amorphous InGaZnO4, O atom (neighbours Ga at 1.86 Å (which has 5 O), Zn at 1.97 Å (4 O), Zn at 2.14 Å (5 O), In at 2.20 Å (5 O)), defect-free, quenched sample 6, 1 eV broadening, energy scale calibrated to ZnO's measured peak / r2SCAN with a full core hole (remark: such values missed their lab check; a learned potential made the glass) / E_onset (O K-edge, σ = 0.25 Mb) 532.46 eV / O K-edge absorption centroid position in the 528–548 eV window 538.59 eV / energy position of peak 1 of 3 in the O K-edge X-ray absorption near-edge structure 535.0 eV / E_peak (O K-edge XAS, 2nd of 3 peaks) 537.4 eV / O K-edge absorption peak energy (3rd of 3 peaks) 539.7 eV